Q: What does G0W0@ωB97X-D3(BJ)//ωB97X-D3(BJ) give for gaseous W(CO)5(py) (name: pentacarbonyl(pyridine)tungsten) (remark: not checked against measurements)?
A: The binding energy of occupied level 7 counted down from the HOMO, degenerate levels counted once is 13.3 eV, the binding energy of occupied level 8 counted down from the HOMO, degenerate levels counted once is 13.9 eV, the binding energy of occupied level 9 counted down from the HOMO, degenerate levels counted once is 13.9 eV, the binding energy of occupied level 10 counted down from the HOMO, degenerate levels counted once is 14.3 eV, the binding energy of occupied level 11 counted down from the HOMO, degenerate levels counted once is 14.9 eV and the binding energy of occupied level 12 counted down from the HOMO, degenerate levels counted once is 14.9 eV.

Q: What does G0W0@ωB97X-D3(BJ)//ωB97X-D3(BJ) give for gaseous Nb(OH) (name: hydroxoniobium) (remark: not checked against measurements)?
A: The binding energy of occupied level 7 counted down from the HOMO, degenerate levels counted once is 29.6 eV, the binding energy of occupied level 8 counted down from the HOMO, degenerate levels counted once is 37.6 eV, the binding energy of occupied level 9 counted down from the HOMO, degenerate levels counted once is 38.4 eV and the binding energy of occupied level 10 counted down from the HOMO, degenerate levels counted once is 39.4 eV.

Q: What does G0W0@ωB97X-D3(BJ)//ωB97X-D3(BJ) give for gaseous CuCp(C2Me2) (name: (2-butyne)(cyclopentadienyl)copper) (remark: not checked against measurements)?
A: The binding energy of occupied level 7 counted down from the HOMO, degenerate levels counted once is 10.9 eV, the binding energy of occupied level 8 counted down from the HOMO, degenerate levels counted once is 11.2 eV, the binding energy of occupied level 9 counted down from the HOMO, degenerate levels counted once is 12.3 eV, the binding energy of occupied level 10 counted down from the HOMO, degenerate levels counted once is 12.8 eV, the binding energy of occupied level 11 counted down from the HOMO, degenerate levels counted once is 13.1 eV and the binding energy of occupied level 12 counted down from the HOMO, degenerate levels counted once is 15.0 eV.

Q: What does G0W0@ωB97X-D3(BJ)//ωB97X-D3(BJ) give for gaseous TiF3(NH2) (name: amidotrifluorotitanium) (remark: not checked against measurements)?
A: The binding energy of occupied level 7 counted down from the HOMO, degenerate levels counted once is 16.2 eV, the binding energy of occupied level 8 counted down from the HOMO, degenerate levels counted once is 17.6 eV, the binding energy of occupied level 9 counted down from the HOMO, degenerate levels counted once is 27.1 eV and the binding energy of occupied level 10 counted down from the HOMO, degenerate levels counted once is 36.0 eV.

Task: estimate the G0W0@ωB97X-D3(BJ)//ωB97X-D3(BJ) result for gaseous SiHMe2 (name: hydridodimethylsilicon) (remark: not checked against measurements).
Answer: binding energy of occupied level 7 counted down from the HOMO, degenerate levels counted once 15.9 eV, binding energy of occupied level 8 counted down from the HOMO, degenerate levels counted once 16.5 eV, binding energy of occupied level 9 counted down from the HOMO, degenerate levels counted once 22.4 eV and binding energy of occupied level 10 counted down from the HOMO, degenerate levels counted once 22.9 eV

Task: estimate the G0W0@ωB97X-D3(BJ)//ωB97X-D3(BJ) result for gaseous AsFBr (name: bromofluoroarsenic) (remark: not checked against measurements).
Answer: binding energy of occupied level 7 counted down from the HOMO, degenerate levels counted once 15.2 eV, binding energy of occupied level 8 counted down from the HOMO, degenerate levels counted once 15.4 eV, binding energy of occupied level 9 counted down from the HOMO, degenerate levels counted once 15.7 eV, binding energy of occupied level 10 counted down from the HOMO, degenerate levels counted once 15.8 eV, binding energy of occupied level 11 counted down from the HOMO, degenerate levels counted once 19.7 eV and binding energy of occupied level 12 counted down from the HOMO, degenerate levels counted once 20.3 eV

Q: What does G0W0@ωB97X-D3(BJ)//ωB97X-D3(BJ) give for gaseous Rh(NH3) (name: amminerhodium) (remark: not checked against measurements)?
A: The binding energy of occupied level 7 counted down from the HOMO, degenerate levels counted once is 12.9 eV, the binding energy of occupied level 8 counted down from the HOMO, degenerate levels counted once is 17.7 eV and the binding energy of occupied level 9 counted down from the HOMO, degenerate levels counted once is 28.7 eV.

Q: What does G0W0@ωB97X-D3(BJ)//ωB97X-D3(BJ) give for gaseous BMe3(AsH3) (name: (arsine)trimethylboron)?
A: The binding energy of occupied level 7 counted down from the HOMO, degenerate levels counted once is 15.2 eV.

Q: What does G0W0@ωB97X-D3(BJ)//ωB97X-D3(BJ) give for gaseous VF5 (name: vanadium pentafluoride) (remark: not checked against measurements)?
A: The binding energy of occupied level 7 counted down from the HOMO, degenerate levels counted once is 18.4 eV, the binding energy of occupied level 8 counted down from the HOMO, degenerate levels counted once is 36.7 eV and the binding energy of occupied level 9 counted down from the HOMO, degenerate levels counted once is 37.6 eV.

Q: What does G0W0@ωB97X-D3(BJ)//ωB97X-D3(BJ) give for gaseous SiH3(OAc) (name: (acetato)silane)?
A: The binding energy of occupied level 7 counted down from the HOMO, degenerate levels counted once is 14.9 eV, the binding energy of occupied level 8 counted down from the HOMO, degenerate levels counted once is 16.4 eV, the binding energy of occupied level 9 counted down from the HOMO, degenerate levels counted once is 16.5 eV, the binding energy of occupied level 10 counted down from the HOMO, degenerate levels counted once is 17.0 eV and the binding energy of occupied level 11 counted down from the HOMO, degenerate levels counted once is 17.6 eV.

Q: What does G0W0@ωB97X-D3(BJ)//ωB97X-D3(BJ) give for gaseous RuO2H2 (name: dihydridodioxoruthenium) (remark: not checked against measurements)?
A: The binding energy of occupied level 7 counted down from the HOMO, degenerate levels counted once is 15.6 eV, the binding energy of occupied level 8 counted down from the HOMO, degenerate levels counted once is 16.5 eV, the binding energy of occupied level 9 counted down from the HOMO, degenerate levels counted once is 28.9 eV and the binding energy of occupied level 10 counted down from the HOMO, degenerate levels counted once is 30.1 eV.

Q: What does G0W0@ωB97X-D3(BJ)//ωB97X-D3(BJ) give for gaseous Hf(NEtMe) (name: (ethylmethylamido)hafnium) (remark: not checked against measurements)?
A: The binding energy of occupied level 7 counted down from the HOMO, degenerate levels counted once is 13.2 eV, the binding energy of occupied level 8 counted down from the HOMO, degenerate levels counted once is 14.0 eV, the binding energy of occupied level 9 counted down from the HOMO, degenerate levels counted once is 14.2 eV, the binding energy of occupied level 10 counted down from the HOMO, degenerate levels counted once is 14.9 eV, the binding energy of occupied level 11 counted down from the HOMO, degenerate levels counted once is 15.8 eV and the binding energy of occupied level 12 counted down from the HOMO, degenerate levels counted once is 16.2 eV.

Task: estimate the G0W0@ωB97X-D3(BJ)//ωB97X-D3(BJ) result for gaseous BCl2(NiPr2) (name: dichloro(diisopropylamino)borane).
Answer: binding energy of occupied level 7 counted down from the HOMO, degenerate levels counted once 12.7 eV, binding energy of occupied level 8 counted down from the HOMO, degenerate levels counted once 12.9 eV, binding energy of occupied level 9 counted down from the HOMO, degenerate levels counted once 13.2 eV, binding energy of occupied level 10 counted down from the HOMO, degenerate levels counted once 14.0 eV, binding energy of occupied level 11 counted down from the HOMO, degenerate levels counted once 14.0 eV and binding energy of occupied level 12 counted down from the HOMO, degenerate levels counted once 14.5 eV

Task: estimate the G0W0@ωB97X-D3(BJ)//ωB97X-D3(BJ) result for gaseous PS2 (name: phosphorus disulfide) (remark: not checked against measurements).
Answer: binding energy of occupied level 7 counted down from the HOMO, degenerate levels counted once 13.4 eV, binding energy of occupied level 8 counted down from the HOMO, degenerate levels counted once 13.9 eV, binding energy of occupied level 9 counted down from the HOMO, degenerate levels counted once 16.6 eV, binding energy of occupied level 10 counted down from the HOMO, degenerate levels counted once 17.3 eV, binding energy of occupied level 11 counted down from the HOMO, degenerate levels counted once 22.4 eV and binding energy of occupied level 12 counted down from the HOMO, degenerate levels counted once 24.5 eV

Q: What does G0W0@ωB97X-D3(BJ)//ωB97X-D3(BJ) give for gaseous Ni(CO)(PMe3) (name: carbonyl(trimethylphosphine)nickel) (remark: not checked against measurements)?
A: The binding energy of occupied level 7 counted down from the HOMO, degenerate levels counted once is 14.2 eV, the binding energy of occupied level 8 counted down from the HOMO, degenerate levels counted once is 14.6 eV, the binding energy of occupied level 9 counted down from the HOMO, degenerate levels counted once is 14.7 eV, the binding energy of occupied level 10 counted down from the HOMO, degenerate levels counted once is 15.4 eV, the binding energy of occupied level 11 counted down from the HOMO, degenerate levels counted once is 15.8 eV and the binding energy of occupied level 12 counted down from the HOMO, degenerate levels counted once is 17.9 eV.

Q: What does G0W0@ωB97X-D3(BJ)//ωB97X-D3(BJ) give for gaseous CuCp(CNMe) (name: (cyclopentadienyl)(methyl isocyanide)copper) (remark: not checked against measurements)?
A: The binding energy of occupied level 7 counted down from the HOMO, degenerate levels counted once is 12.9 eV, the binding energy of occupied level 8 counted down from the HOMO, degenerate levels counted once is 13.2 eV, the binding energy of occupied level 9 counted down from the HOMO, degenerate levels counted once is 14.8 eV, the binding energy of occupied level 10 counted down from the HOMO, degenerate levels counted once is 16.6 eV, the binding energy of occupied level 11 counted down from the HOMO, degenerate levels counted once is 17.0 eV and the binding energy of occupied level 12 counted down from the HOMO, degenerate levels counted once is 17.0 eV.

Q: What does G0W0@ωB97X-D3(BJ)//ωB97X-D3(BJ) give for gaseous Rh(C5Me5)(cod) (name: (1,5-cyclooctadiene)(pentamethylcyclopentadienyl)rhodium) (remark: not checked against measurements)?
A: The binding energy of occupied level 7 counted down from the HOMO, degenerate levels counted once is 9.3 eV, the binding energy of occupied level 8 counted down from the HOMO, degenerate levels counted once is 9.6 eV, the binding energy of occupied level 9 counted down from the HOMO, degenerate levels counted once is 10.9 eV, the binding energy of occupied level 10 counted down from the HOMO, degenerate levels counted once is 11.6 eV, the binding energy of occupied level 11 counted down from the HOMO, degenerate levels counted once is 11.9 eV and the binding energy of occupied level 12 counted down from the HOMO, degenerate levels counted once is 12.3 eV.

Q: What does G0W0@ωB97X-D3(BJ)//ωB97X-D3(BJ) give for gaseous V(NtBu)Br3 (name: tribromo(tert-butylimido)vanadium) (remark: not checked against measurements)?
A: The binding energy of occupied level 7 counted down from the HOMO, degenerate levels counted once is 12.4 eV, the binding energy of occupied level 8 counted down from the HOMO, degenerate levels counted once is 13.1 eV, the binding energy of occupied level 9 counted down from the HOMO, degenerate levels counted once is 13.5 eV, the binding energy of occupied level 10 counted down from the HOMO, degenerate levels counted once is 13.8 eV, the binding energy of occupied level 11 counted down from the HOMO, degenerate levels counted once is 14.6 eV and the binding energy of occupied level 12 counted down from the HOMO, degenerate levels counted once is 16.0 eV.

Q: What does G0W0@ωB97X-D3(BJ)//ωB97X-D3(BJ) give for gaseous GeCl2(py) (name: dichloro(pyridine)germanium)?
A: The binding energy of occupied level 7 counted down from the HOMO, degenerate levels counted once is 11.6 eV, the binding energy of occupied level 8 counted down from the HOMO, degenerate levels counted once is 12.2 eV, the binding energy of occupied level 9 counted down from the HOMO, degenerate levels counted once is 12.5 eV, the binding energy of occupied level 10 counted down from the HOMO, degenerate levels counted once is 14.2 eV, the binding energy of occupied level 11 counted down from the HOMO, degenerate levels counted once is 15.0 eV and the binding energy of occupied level 12 counted down from the HOMO, degenerate levels counted once is 16.0 eV.

Task: estimate the G0W0@ωB97X-D3(BJ)//ωB97X-D3(BJ) result for gaseous LaH2(OH) (name: dihydrido(hydroxo)lanthanum) (remark: not checked against measurements).
Answer: binding energy of occupied level 7 counted down from the HOMO, degenerate levels counted once 30.0 eV

Task: estimate the G0W0@ωB97X-D3(BJ)//ωB97X-D3(BJ) result for gaseous IrOCl2 (name: dichlorooxoiridium) (remark: not checked against measurements).
Answer: binding energy of occupied level 7 counted down from the HOMO, degenerate levels counted once 12.7 eV, binding energy of occupied level 8 counted down from the HOMO, degenerate levels counted once 13.0 eV, binding energy of occupied level 9 counted down from the HOMO, degenerate levels counted once 13.4 eV, binding energy of occupied level 10 counted down from the HOMO, degenerate levels counted once 13.6 eV, binding energy of occupied level 11 counted down from the HOMO, degenerate levels counted once 14.4 eV and binding energy of occupied level 12 counted down from the HOMO, degenerate levels counted once 15.2 eV

Q: What does G0W0@ωB97X-D3(BJ)//ωB97X-D3(BJ) give for gaseous Si(CF3)Cl2 (name: dichloro(trifluoromethyl)silicon) (remark: not checked against measurements)?
A: The binding energy of occupied level 7 counted down from the HOMO, degenerate levels counted once is 13.9 eV, the binding energy of occupied level 8 counted down from the HOMO, degenerate levels counted once is 14.0 eV, the binding energy of occupied level 9 counted down from the HOMO, degenerate levels counted once is 14.8 eV, the binding energy of occupied level 10 counted down from the HOMO, degenerate levels counted once is 15.1 eV, the binding energy of occupied level 11 counted down from the HOMO, degenerate levels counted once is 15.4 eV and the binding energy of occupied level 12 counted down from the HOMO, degenerate levels counted once is 16.0 eV.

Task: estimate the G0W0@ωB97X-D3(BJ)//ωB97X-D3(BJ) result for gaseous Ti(NCO)(OMe)3 (name: (isocyanato)trimethoxotitanium) (remark: not checked against measurements).
Answer: binding energy of occupied level 7 counted down from the HOMO, degenerate levels counted once 15.5 eV, binding energy of occupied level 8 counted down from the HOMO, degenerate levels counted once 15.8 eV, binding energy of occupied level 9 counted down from the HOMO, degenerate levels counted once 15.8 eV, binding energy of occupied level 10 counted down from the HOMO, degenerate levels counted once 16.0 eV, binding energy of occupied level 11 counted down from the HOMO, degenerate levels counted once 16.8 eV and binding energy of occupied level 12 counted down from the HOMO, degenerate levels counted once 22.3 eV

Q: What does G0W0@ωB97X-D3(BJ)//ωB97X-D3(BJ) give for gaseous SnCl2(OH) (name: dichloro(hydroxo)tin) (remark: not checked against measurements)?
A: The binding energy of occupied level 7 counted down from the HOMO, degenerate levels counted once is 12.7 eV, the binding energy of occupied level 8 counted down from the HOMO, degenerate levels counted once is 13.0 eV, the binding energy of occupied level 9 counted down from the HOMO, degenerate levels counted once is 13.3 eV, the binding energy of occupied level 10 counted down from the HOMO, degenerate levels counted once is 13.4 eV, the binding energy of occupied level 11 counted down from the HOMO, degenerate levels counted once is 13.8 eV and the binding energy of occupied level 12 counted down from the HOMO, degenerate levels counted once is 15.4 eV.

Task: estimate the G0W0@ωB97X-D3(BJ)//ωB97X-D3(BJ) result for gaseous n-C3F7OCH3 (name: heptafluoropropyl methyl ether).
Answer: binding energy of occupied level 7 counted down from the HOMO, degenerate levels counted once 16.5 eV, binding energy of occupied level 8 counted down from the HOMO, degenerate levels counted once 17.1 eV, binding energy of occupied level 9 counted down from the HOMO, degenerate levels counted once 17.1 eV, binding energy of occupied level 10 counted down from the HOMO, degenerate levels counted once 17.6 eV and binding energy of occupied level 11 counted down from the HOMO, degenerate levels counted once 19.6 eV

Q: What does G0W0@ωB97X-D3(BJ)//ωB97X-D3(BJ) give for gaseous hmds (name: bis(trimethylsilyl)aminyl radical) (remark: not checked against measurements)?
A: The binding energy of occupied level 7 counted down from the HOMO, degenerate levels counted once is 11.7 eV, the binding energy of occupied level 8 counted down from the HOMO, degenerate levels counted once is 12.0 eV, the binding energy of occupied level 9 counted down from the HOMO, degenerate levels counted once is 12.2 eV, the binding energy of occupied level 10 counted down from the HOMO, degenerate levels counted once is 13.6 eV, the binding energy of occupied level 11 counted down from the HOMO, degenerate levels counted once is 13.9 eV and the binding energy of occupied level 12 counted down from the HOMO, degenerate levels counted once is 14.3 eV.

Task: estimate the G0W0@ωB97X-D3(BJ)//ωB97X-D3(BJ) result for gaseous NbMe2 (name: dimethylniobium) (remark: not checked against measurements).
Answer: binding energy of occupied level 7 counted down from the HOMO, degenerate levels counted once 10.2 eV, binding energy of occupied level 8 counted down from the HOMO, degenerate levels counted once 13.6 eV, binding energy of occupied level 9 counted down from the HOMO, degenerate levels counted once 21.4 eV and binding energy of occupied level 10 counted down from the HOMO, degenerate levels counted once 38.3 eV

Task: estimate the G0W0@ωB97X-D3(BJ)//ωB97X-D3(BJ) result for gaseous MoO(OMe) (name: methoxooxomolybdenum) (remark: not checked against measurements).
Answer: binding energy of occupied level 7 counted down from the HOMO, degenerate levels counted once 12.7 eV, binding energy of occupied level 8 counted down from the HOMO, degenerate levels counted once 12.9 eV, binding energy of occupied level 9 counted down from the HOMO, degenerate levels counted once 13.0 eV, binding energy of occupied level 10 counted down from the HOMO, degenerate levels counted once 15.9 eV, binding energy of occupied level 11 counted down from the HOMO, degenerate levels counted once 16.3 eV and binding energy of occupied level 12 counted down from the HOMO, degenerate levels counted once 22.5 eV

Task: estimate the G0W0@ωB97X-D3(BJ)//ωB97X-D3(BJ) result for gaseous Y(OAc)3 (name: tris(acetato)yttrium) (remark: not checked against measurements).
Answer: binding energy of occupied level 7 counted down from the HOMO, degenerate levels counted once 16.1 eV, binding energy of occupied level 8 counted down from the HOMO, degenerate levels counted once 16.2 eV, binding energy of occupied level 9 counted down from the HOMO, degenerate levels counted once 16.4 eV, binding energy of occupied level 10 counted down from the HOMO, degenerate levels counted once 16.5 eV, binding energy of occupied level 11 counted down from the HOMO, degenerate levels counted once 18.4 eV and binding energy of occupied level 12 counted down from the HOMO, degenerate levels counted once 24.2 eV

Task: estimate the G0W0@ωB97X-D3(BJ)//ωB97X-D3(BJ) result for gaseous Fe(allyl)2 (name: bis(allyl)iron) (remark: not checked against measurements).
Answer: binding energy of occupied level 7 counted down from the HOMO, degenerate levels counted once 9.0 eV, binding energy of occupied level 8 counted down from the HOMO, degenerate levels counted once 9.4 eV, binding energy of occupied level 9 counted down from the HOMO, degenerate levels counted once 9.4 eV, binding energy of occupied level 10 counted down from the HOMO, degenerate levels counted once 10.6 eV, binding energy of occupied level 11 counted down from the HOMO, degenerate levels counted once 10.7 eV and binding energy of occupied level 12 counted down from the HOMO, degenerate levels counted once 12.0 eV

Q: What does G0W0@ωB97X-D3(BJ)//ωB97X-D3(BJ) give for gaseous Cr(C2H4)(CO)5 (name: pentacarbonyl(ethylene)chromium) (remark: not checked against measurements)?
A: The binding energy of occupied level 7 counted down from the HOMO, degenerate levels counted once is 14.5 eV, the binding energy of occupied level 8 counted down from the HOMO, degenerate levels counted once is 15.1 eV, the binding energy of occupied level 9 counted down from the HOMO, degenerate levels counted once is 15.4 eV, the binding energy of occupied level 10 counted down from the HOMO, degenerate levels counted once is 15.9 eV, the binding energy of occupied level 11 counted down from the HOMO, degenerate levels counted once is 16.1 eV and the binding energy of occupied level 12 counted down from the HOMO, degenerate levels counted once is 16.6 eV.

Task: estimate the G0W0@ωB97X-D3(BJ)//ωB97X-D3(BJ) result for gaseous Al(iBu)2 (name: diisobutylaluminium) (remark: not checked against measurements).
Answer: binding energy of occupied level 7 counted down from the HOMO, degenerate levels counted once 12.4 eV, binding energy of occupied level 8 counted down from the HOMO, degenerate levels counted once 12.6 eV, binding energy of occupied level 9 counted down from the HOMO, degenerate levels counted once 13.3 eV, binding energy of occupied level 10 counted down from the HOMO, degenerate levels counted once 13.7 eV, binding energy of occupied level 11 counted down from the HOMO, degenerate levels counted once 14.4 eV and binding energy of occupied level 12 counted down from the HOMO, degenerate levels counted once 14.6 eV